Crystal  Symmetry  System  Functional  Remark  Formation energy from the elements [eV per atom]
HgCd3S3Te  R3m  -  PET-MAD-S 1.6 (machine-learned potential)  -  -0.62
Sc$_{3}$YSb$_{3}$Te  Immm  ordering with Immm symmetry, 42% of pairs unlike  GGA-PBEsol  -  -1.10
ordered WS$_{1.5}$Se$_{0.5}$  P3m1  -  vdW-DF2  -  -0.74
Al$_{3}$Co$_{2}$Ru  P4/mmm  -  RPA@PBEsol  doubtful: it includes the strain energy of another functional's geometry  -0.55
Pd$_{4}$Te$_{3}$SeCl$_{8}$  Cm  -  r²SCAN+D3(BJ)  -  -0.61
Hf2N  P42/mnm  -  GGA-PBEsol  -  -1.34
Cd$_{2}$NF  I4$_{1}$/amd  -  SevenNet-l3i5 (machine-learned potential)  -  -0.49
W3Cu2Al4  C2/m  -  PET-OMAD-S (machine-learned potential)  -  0.07